First-principles data

| Compound | Space group | System | Functional | Remark | Result |
|---|---|---|---|---|---|
| Cr₃IrV₄ | P4/mmm | - | r²SCAN + spin-orbit coupling | - | magnetic anisotropy constant 0.72 MJ/m³; magnetic anisotropy energy 0.066 meV per magnetic atom |
| Ag₂BaF₆Pd | C2/m | antisite barium on the silver sublattice (BaAg), defect formation energy minimized over growth conditions | r²SCAN with HSE06 band edges | further charges may be stable | formation energy with Fermi level in mid gap 1.78 eV |
| K₃LuO₈V₂ | P3̄m1 | p-type carriers | HSE06 + spin-orbit coupling | - | highest power factor over relaxation time (300 K) 24 ×10¹⁰ W/(m K² s); highest power factor over relaxation time (600 K) 31 ×10¹⁰ W/(m K² s); highest power factor over relaxation time (900 K) 31 ×10¹⁰ W/(m K² s) |
| BaGaSnH | P3m1 | Cr on Ga's site | hybrid DFT (HSE06) | - | transition level above valence band (-1/-2) 0.70 eV; transition level below conduction band (-1/-2) 0.12 eV |
| Ba₃N₂OZn | P4/mmm | - | HSE06 + spin-orbit coupling | - | undoped Seebeck coefficient (a, 600 K) 147 μV/K |
| Mg2Ir2Sn | Immm | - | DFT (r2SCAN) | - | quadrupole coupling size (Ir) 482 MHz; highest NQR line (Ir) 244 MHz |
| Al₂Ce₂Co₁₅ | R3̄m | - | r²SCAN + spin-orbit coupling | - | orbital moments (spins along c, Al) -0.002 μB; orbital moments (spins along a, Al) -0.003 μB |
| Ge₂La₄Te | I4̄2d | - | DFT (r2SCAN) | - | Curie Weiss temperature 136 K |
| LaTe₃ | Cmcm | p-type carriers | HSE06 + spin-orbit coupling | - | Seebeck coefficient at 300 K (doping 1e+18 per cm³) 0 μV/K; Seebeck coefficient at 300 K (doping 1e+19 per cm³) 0 μV/K; Seebeck coefficient at 300 K (doping 1e+20 per cm³) 0 μV/K; Seebeck coefficient at 300 K (doping 1e+21 per cm³) 0 μV/K |
| PdIr2F9 | P321 | - | DFT (r2SCAN) | - | Curie Weiss temperature 48 K; spin wave stiffness 71 meV Å²; exchange stiffness 0.53 pJ/m |
| BaMg₂Pb₂ | P4/nmm | p-type carriers | r²SCAN + spin-orbit coupling | The undoped crystal's own electrons and holes change the coefficient by 10 μV/K or more up to 10²¹ per cm³ at 300 K, up to 10²¹ at 600 K and up to 10²¹ at 900 K, and the second set's often at heavier doping and lower temperature too. Those values, of which some even have their sign reversed, hang on the overlap, and on giving electrons and holes the same relaxation time. r2SCAN can close a real gap. HSE06 gives these bands no gap | Seebeck coefficient at 300 K (doping 1e+19 per cm³) -19 μV/K |
| GeLa₂MgO₆ | R3̄ | electrons as charge carriers | HSE06 + spin-orbit coupling | - | highest power factor over relaxation time (300 K) 9.8 ×10¹⁰ W/(m K² s); highest power factor over relaxation time (600 K) 25 ×10¹⁰ W/(m K² s); highest power factor over relaxation time (900 K) 44 ×10¹⁰ W/(m K² s) |
| Mn5Pd6Au | Immm | - | DFT (r2SCAN) | - | field gradient Vzz (Au) -8.28 ×10²¹ V/m²; field gradient's asymmetry (Au) 0.16; quadrupole coupling size (Au) 110 MHz; highest NQR line (Au) 55.0 MHz |
| AlO₀.₃₃N₀.₇₈/Ge insulator-semiconductor interface | - | - | DFT (r2SCAN) | a learned potential made the glass; this method failed its lab check | insulator density 3.034 g/cm³; insulator's optical permittivity 3.930 |
| Mn₃Si | Fm3̄m | - | DFT (PBEsol) | - | current weighted mean free path at 300 K 12 nm |
| BiLiSr | Pnma | electrons as charge carriers | HSE06 + spin-orbit coupling | - | highest power factor over relaxation time (with a coefficient of at least 100 microvolt per K, 300 K) 11 ×10¹⁰ W/(m K² s) |